Computed values

Within optPBE-vdW, Au substituting for Mg in SrMg2In9 in P4/mmm (1 in 8) is found to have an electronic density of states near the Fermi level (within about 0.4 eV) of 0.445 states/eV per atom. A neutral Co vacancy in WMoIr3Co3 in P-6m2 (24-atom cell) was studied in HSE06, where its electronic density of states near the Fermi level (within about 0.4 eV) equals 0.343 states/eV per atom, its spin polarisation in the vicinity of the Fermi level equals -8.89 % and its largest local magnetic moment (spin contribution) equals 1.996 μ_B.